r²SCAN gives Pd5Zn2P [Pbam] a net moment of 0.0 μB/atom.
GGA-PBEsol gives YRe2SiC [Pnma] a net moment of 0.0 μB/atom.